Calculations on Mg2PtPd3 (space group Cmmm, no. 65) with MACE-MPA-0 (machine-learned potential) yield an average volume per atom of 15.9 Å³ per atom.

With GGA-PBEsol, we obtain for the (100) facet of CaMg5Cu2 (space group Immm, no. 71) (10.2 Å thick) a surface energy of 0.86 J/m^2.